compound  symmetry  theory  remark  energy of mixing from HgTl2PbBr4 and HgIn2PbBr4 in the C2/m structure [meV/atom]
monoclinic HgTlInPbBr4  #8  PBEsol+D3(BJ)  doubtful: it relaxed to a cell whose proportions differ from the given one's by over 8%  -0.281